formula & system & theory & remark & ΔE_stack vs. AbC AbC [meV per unit cell] & interlayer distance between facing atomic planes [Å] & electrostatic potential step Δφ across the slab (vacuum above minus below) [mV] \\
\hline
parallel bilayer of PtS2 on HfS2 in AbC CaB stacking & stacking order: bottom → top, anions: uppercase, in-plane lattices: strained to match & DFT-LDA & not checked against measurements & 95.76 & 3.466 & 130.1 \\